Simulation summary

## YSnI (yttrium tin iodide) [No. 129]
r²SCAN+rVV10 results
enthalpy of formation: -1.07 eV atom⁻¹